DFT results

At the PBE level, a sheet of CrSnTe₃ shows a net spin moment of 0.60 μB per atom.
At the PBEsol level, PbHfO2S [P4/mmm] shows a ρ of 8.678 g cm⁻³, an average nearest-neighbor distance ⟨d_NN⟩ of 2.322 angstrom, a cell length a of 4.104 angstrom, a lattice parameter c of 5.110 angstrom and a mean Pb-site bond distance (CN = 12) of 3.152 angstrom.
According to PBE, MgZnO₂ [P3m1] has a cell length a of 3.297 angstrom, a lattice parameter c of 15.66 angstrom, a ρ of 4.112 g cm⁻³, an average nearest-neighbor distance ⟨d_NN⟩ of 1.996 angstrom, a minimum distance from Mg to its nearest neighbors of 1.982 angstrom and a first-shell Mg bond distance (max.) of 2.003 angstrom.
At the PBEsol level, Mg₃ZnS₄ [R-3m] (under 6 GPa pressure) shows a V/N of 15.9 Å³/atom.
According to LAK, SnGe2Se3 [Cm] (+3% shear strain between [001] and [010]) has a computed minimum vertical band gap of 0.430 eV.
According to r²SCAN+rVV10, 1T-niobium disulfide [P-3m1] has a wavenumber of the lowest-lying optical phonon at the Brillouin zone centre (negative if imaginary) of 221.3 cm⁻¹.
At the PBEsol level, B2 MgAu [Pm-3m] shows a ρ of 10.65 g cm⁻³, an average nearest-neighbor distance ⟨d_NN⟩ of 2.819 angstrom, a cell length a of 3.255 angstrom and a mean Mg-site bond distance (CN = 8) of 2.819 angstrom. In experiments on MgAu (Pm-3m), a = 3.259 Å (CsCl type).
According to r2SCAN, Co₂ZrSi₂ [I4/mmm] (-1.5% biaxial strain parallel to (001)) has a computed band-gap energy of 0.00 eV.
At the PET-OMat-S (machine-learned potential) level, a sheet of CdI2 (+0.75% biaxial strain in its plane) shows an E_strain of 0.576 meV per atom and a mean normal membrane stress (tension positive) of 0.224 N/m.
According to PBEsol, β-quartz germanium dioxide [P6₂22] (remark: doubtful) has a hole effective mass (harmonic mean over directions) of 3.485 m₀.
According to PBE, K4HgCS [R3m] (-1% biaxial strain in the (0001) plane) has an E_strain of 0.919 meV per atom and an average of the two in-plane principal stresses (tension taken as positive) of -0.501 GPa.
According to vdW-DF-C09, HfZrN₂ [P-6m2] has an electronic density of states near the Fermi level (within about 0.2 eV) of 0.279 states/eV per atom.
At the PBEsol level, BaCaF4 [R-3m] (+1.5% biaxial strain in the (11-20) plane, other dimensions held) shows an average nearest-neighbor distance ⟨d_NN⟩ of 2.431 angstrom, a minimum distance from Ba to its nearest neighbors of 2.618 angstrom and a first-shell Ba bond distance (max.) of 2.690 angstrom.
According to r2SCAN, RuSi2 [Fm-3m] (remark: without LO-TO splitting) has a maximum zone-center phonon frequency (no LO-TO splitting) of 267 cm⁻¹.
At the PBEsol level, SnSiO₄ [C2] (under 4 GPa pressure) shows an electron effective mass m* of 0.53 m₀.
According to PBE, BiPb₂TaO₆ [Pmm2] has an electron effective mass m* of 0.54 m₀.
According to PBEsol, Sr3Nb2S7 [C2/m] (at 2 GPa) has a cell length a of 6.689 angstrom, a b-axis length of 6.685 angstrom, a lattice parameter c of 12.48 angstrom, a ρ of 4.157 g cm⁻³, an average nearest-neighbor distance ⟨d_NN⟩ of 2.540 angstrom and a minimum distance from S to its nearest neighbors of 2.364 angstrom.
According to revTPSS, Li2PtOsO6 [R-3] (-3% biaxial strain in the (0001) plane) has an electronic density of states near the Fermi level (within about 0.2 eV) of 0.408 states/eV per atom.
According to HSE06@PBE, Li2AsPS6 [Cm] has a computed band-gap energy of 2.52 eV.
At the PBEsol level, Au5Pd3Sn8 [P-3m1] (+1.5% biaxial strain in the (0001) plane) shows an electronic density of states near the Fermi level (within about 0.4 eV) of 0.406 states/eV per atom, an E_strain of 4.034 meV per atom and an average of the two in-plane principal stresses (tension taken as positive) of 2.022 GPa.
At the r2SCAN level, In₂Ga₃AlSb₆ [P3m1] shows a cell length a of 4.428 angstrom, a lattice parameter c of 21.95 angstrom, a ρ of 5.331 g cm⁻³, an average nearest-neighbor distance ⟨d_NN⟩ of 2.692 angstrom, a minimum distance from Al to its nearest neighbors of 2.675 angstrom and a first-shell Al bond distance (max.) of 2.697 angstrom.
At the PET-MAD-S 1.6 (machine-learned potential) level, Cd₂STe [P6₃mc] (P3m1-ordered, unlike-pair fraction 50%) shows a V/N of 30.0 Å³/atom.
According to r²SCAN+D3(BJ), H4ScNF4 [I4/mcm] has an electron effective mass m* of 0.59 m₀.
According to HSEsol, La₄CdOS₆ [P6₃mc] has a computed band-gap energy of 3.29 eV.
According to RPBE, Pd₂RuNiGe₂ [P-6m2] (under 5 GPa pressure) has an electronic density of states near the Fermi level (within about 0.2 eV) of 0.533 states/eV per atom.
According to LDA, a sheet of titanium(III) oxychloride (isotropic in-plane strain of +2.4%) has an electronic density of states near the Fermi level (within about 0.2 eV) of 0.497 states/eV per atom, an E_strain of 10.49 meV per atom and a mean normal membrane stress (tension positive) of 3.507 N/m.
At the EAM (force field) level, Co₆Ag [P-3m1] shows an elastic stiffness c44 of 51.93 GPa, an isotropic Poisson ratio (VRH) of 0.350, a polycrystalline P-wave velocity of 5.106 km s⁻¹, a v_t (polycrystal) of 2.456 km s⁻¹ and a θ_D from elastic constants of 358.1 K.
At the PBEsol level, parascandolaite (potassium magnesium fluoride) (under uniaxial strain of +1.5% in the [110] direction) shows a computed band-gap energy of 7.06 eV.
At the MACE-MPA-0+D3(BJ) (machine-learned potential) level, GaAlAs₂ [Pmn2₁] (using the GaAlP₂ cell parameters) shows a modulus of rigidity (Hill average) of 29.67 GPa, a VRH Young's modulus of 82.34 GPa, an isotropic Poisson ratio (VRH) of 0.388, a polycrystalline P-wave velocity of 5.654 km s⁻¹, a v_t (polycrystal) of 2.421 km s⁻¹ and a θ_D from elastic constants of 299.0 K.
According to RPBE, lithium iron nitride [Ibam] (under +3.6% shear between [001] and [100]) has a net spin moment of 0.17 μB per atom.
According to r2SCAN, Ru₂CoPtAl₄ [P4/mmm] has an electronic density of states near the Fermi level (within about 0.2 eV) of 0.353 states/eV per atom.
According to PBE, CuFeCoAu [Pmm2] (+1.6% biaxial strain in the (001) plane) has an electronic density of states near the Fermi level (within about 0.2 eV) of 0.601 states/eV per atom, a ⟨v_F⟩ of 4.130 10⁵ m/s, a spin polarisation in the vicinity of the Fermi level of -44.47 %, a largest atomic spin magnetic moment of 2.886 μB, an E_strain of 1.065 meV per atom and an average of the two in-plane principal stresses (tension taken as positive) of 1.275 GPa.